First-principles data

crystal	space group	system	functional	remark	result
hexagonal La2O3	P-3m1	C on the La site (CLa), charge +3, spin 1, about C1 symmetry, nucleus: O with 5 La at 2.70 to 2.79 Å and 2 O at 2.94 to 2.99 Å, with the most spin	r2SCAN on HSE06 geometries	a lower, rearranged state exists; not fully relaxed	quadrupole coupling eQVzz/h of ¹⁷O -14.7 MHz; net spin on the atom (in its Voronoi cell) 0.827 electrons
monoclinic HfO2	P21/c	interstitial O next to interstitial O, charge -1, spin 1/2, about C1 symmetry, nucleus: O with 1 O at 1.46 Å and 3 Hf at 2.17 to 2.79 Å, part of the defect, 4.48 Å from the atom with the most spin	r2SCAN on HSE06 geometries	this charge is never the stable one	quadrupole coupling eQVzz/h of ¹⁷O -18.6 MHz; net spin on the atom (in its Voronoi cell) 0.000 electrons
O1 Zn1	-	C on the O site (CO), charge 0, spin 1, about C1 symmetry, nucleus: O with 4 Zn at 1.98 to 2.01 Å, 3.15 Å from the atom with the most spin	r2SCAN on HSE06 geometries	the sign means little, as η is near 1	quadrupole coupling eQVzz/h of ¹⁷O -0.30 MHz
monoclinic ZrO2	P21/c	interstitial N, charge -2, spin 1/2, about C1 symmetry, nucleus: O with 3 Zr at 2.04 to 2.15 Å, 2.51 Å from the atom with the most spin	HSE06	this charge is never the stable one; the sign means little, as η is near 1	quadrupole coupling eQVzz/h of ¹⁷O -1.06 MHz; field-gradient asymmetry η 0.99
alpha-Al2O3	-	F–vacancy defect pair (FO–VAl), charge -1, spin 1/2, about C1 symmetry, nucleus: O with 4 Al at 1.86 to 2.08 Å, 2.3 Å from the atom with the most spin	r2SCAN on HSE06 geometries	-	quadrupole coupling eQVzz/h of ¹⁷O 3.16 MHz; net spin on the atom (in its Voronoi cell) 0.128 electrons
alpha-quartz SiO2	P3221	N–Cu defect pair (N_O–Cu_i), charge +2, spin 1, about C1 symmetry, nucleus: O with 2 Si at 1.63 to 1.67 Å, 3.46 Å from the atom with the most spin	HSE06	the sign means little, as η is near 1	quadrupole coupling eQVzz/h of ¹⁷O -4.74 MHz; field-gradient asymmetry η 0.96
Hf1 O4 Zr1	Pc	H–H defect pair (H_i–H_i), polar orthorhombic phase, Hf and Zr in alternate (001) planes, charge -1, spin 1/2, about C1 symmetry, nucleus: O with 1 H at 2.13 Å, 2 Hf at 2.13 to 2.20 Å and 2 Zr at 2.13 to 2.33 Å, 4.6 Å from the atom with the most spin	r2SCAN on HSE06 geometries	this charge is never the stable one	quadrupole coupling eQVzz/h of ¹⁷O -1.07 MHz; net spin on the atom (in its Voronoi cell) 0.037 electrons
HfSiO4	I41/amd	vacancy of O, charge +1, spin 1/2, about Cs symmetry, nucleus: O with 1 Si at 1.66 Å and 2 Hf at 2.14 to 2.26 Å, 3.88 Å from the atom with the most spin	DD-PBE0 on HSE06 geometries	this charge is never the stable one; the sign means little, as η is near 1	quadrupole coupling eQVzz/h of ¹⁷O 3.77 MHz
tetragonal GeO2	-	N–vacancy defect pair (NO–VO), charge +2, spin 1/2, about C2v symmetry, nucleus: O with 3 Ge at 1.88 to 1.92 Å, 2.58 Å from the atom with the most spin, mean of 4 alike	r2SCAN on HSE06 geometries	-	quadrupole coupling eQVzz/h of ¹⁷O 7.46 MHz; net spin on the atom (in its Voronoi cell) 0.026 electrons
anatase TiO2	I41/amd	N on the O site (NO), charge 0, spin 1/2, about C2v symmetry, nucleus: O with 3 Ti at 1.92 to 1.99 Å, 3.12 Å from the atom with the most spin, mean of 2 alike	DD-PBE0 on HSE06 geometries	this charge is never the stable one; the sign means little, as η is near 1	quadrupole coupling eQVzz/h of ¹⁷O -1.08 MHz
β-Ga2O3	C2/m	C on O's site next to interstitial H, charge 0, spin 1/2, on the O site with 3 Ga at a mean 1.91 Å, about Cs symmetry, nucleus: O with 3 Ga at 1.83 to 1.97 Å, 3.03 Å from the atom with the most spin, mean of 2 alike	r2SCAN on HSE06 geometries	this charge is never the stable one	quadrupole coupling eQVzz/h of ¹⁷O 5.37 MHz; net spin on the atom (in its Voronoi cell) 0.047 electrons
Ga1 In1 O4 Zn1	P2/m	vacancy on the Zn sublattice (VZn), Ga and Zn ordered in rows, charge -1, spin 1/2, about Cs symmetry, nucleus: O with 1 Zn at 2.02 Å and 3 In at 2.15 to 2.19 Å, 2.71 Å from the atom with the most spin	r2SCAN on HSE06 geometries	this charge is never the stable one; the sign means little, as η is near 1	quadrupole coupling eQVzz/h of ¹⁷O 0.88 MHz
bixbyite In2O3	Ia-3	Sn–vacancy defect pair (SnIn–VIn), charge -1, spin 1/2, on the In site with 6 O at a mean 2.18 Å and the In site with 6 O at a mean 2.19 Å, about C1 symmetry, nucleus: O with 4 In at 2.17 to 2.26 Å, 2.73 Å from the atom with the most spin	r2SCAN on HSE06 geometries	this charge is never the stable one	quadrupole coupling eQVzz/h of ¹⁷O 1.87 MHz; net spin on the atom (in its Voronoi cell) 0.054 electrons
sinoite (Si2N2O)	-	N–H defect pair (N_O–H_i), charge -1, spin 1/2, about Cs symmetry, nucleus: O with 2 Si at 1.62 Å, 3.44 Å from the atom with the most spin	r2SCAN on HSE06 geometries	this charge is never the stable one	quadrupole coupling eQVzz/h of ¹⁷O -5.09 MHz; net spin on the atom (in its Voronoi cell) 0.064 electrons